With r²SCAN+rVV10, we obtain for the band of the symmetric C-H stretch of CH3 bonded to Si (2 modes per cell) at the reacting site after the step O-H* + SiMe3(NC4H8) → O-SiMe2(NC4H8)* + CH4 on Q³ α-cristobalite SiO2(101) surface (4.9 SiOH nm⁻²) (1.6 nm² cell) (remark: the product may have lower forms) a mean bond length ⟨r⟩ of the stretching bonds of 1.094 Å and a bond-parallel Cartesian force constant k∥ between the two bonded atoms of 30.1 eV/Å².